First-principles data

bare (111)-oriented rhodium surface, surface Rh atom (bonded to 9 Rh, and to W of the adsorbate; level with the adsorbate-free surface's top heavy atom) beside intact adsorbed WOCl4, adsorbate coverage of 1.01 per nm²
functional: r2SCAN+rVV10
remark: partly dissociated, with a bond stretched by over 18%; at best metastable, as a reacted form is lower
minimum Rh–Rh bond length: 2.61 Å
length of the longest rhodium–rhodium bond: 2.76 Å
rhodium–tungsten bond distance to the adsorbate: 2.45 Å